amorphous Si3N4 bearing 4.3 NH2 groups and 4.3 NH groups per square nanometer, N atom (bonded to 2 H and C, and to Si of the surface; donating an H bond to N) of intact adsorbed BuNH2, surface coverage 0.86 nm⁻²; PBEsol ΔSCF on r²SCAN+rVV10 geometries (remark: its lab check passed, but had no case like this; one small patch, and a learned potential made the glass; the surface is metastable, as it has a lower form; a bond of the surface opens); BE(N 1s) relative to E_vac of the surface prior to adsorption (single-line experimental calibration) 405.37 eV; E_B(N 1s) − E_B(substrate N 1s) 4.20 eV
α-quartz SiO2(0001) surface at a geminal hydroxyl coverage of 9.7 nm⁻², N atom (in C8H25N4Zr; bonded to 2 C and Zr; one of 3 alike) of reacted Zr(NMe2)4 (turned into C8H25N4Zr (with H from the slab, on O)), surface coverage 0.70 nm⁻²; PBEsol ΔSCF on r²SCAN+rVV10 geometries (remark: its lab check passed, but had no case like this; other products may be lower); BE(N 1s) relative to E_vac of the surface prior to adsorption (single-line experimental calibration) 402.76 eV
amorphous HfO2 layer between (001)-oriented TiN electrodes with an additional 5.2 oxygen atoms per square nanometre, N atom (bonded to 1 N at 1.34 Å and 3 Ti at 1.94 to 2.01 Å; 2.6 Å from the defect's centre; 0.3 Å into the electrode from the electrode's outer plane) at interstitial F (2.3 Å into the electrode from the electrode's outer plane) in a stack; LAK ΔSCF on r²SCAN geometries (remark: atoms' shifts narrowly missed their lab check; one small model of the interface; the stack has a lower, rebuilt form; includes a wider rearrangement of the stack; atoms move off their sites; a lower structure may be missing); BE(N 1s) from the Fermi level after calibration against a single measured line 397.32 eV; N 1s XPS chemical shift from the mean line of the electrode interior in the defect-free stack 0.08 eV
nitrided SiO2 on 4H-SiC(11-20), N atom (bonded to 3 Si at 1.70 to 1.81 Å; 1.7 Å from the defect's centre; 0.9 Å into the 4H-SiC from the interface) at a Si dangling bond (backed by two C and one N) (charge +1; 0.9 Å into the 4H-SiC from the interface) in a stack; r²SCAN ΔSCF on HSE06 geometries (remark: atoms' shifts narrowly missed their lab check; one small model of the interface); binding-energy separation between the N 1s core level and the 4H-SiC VBM (calibrated with one measured line) 397.40 eV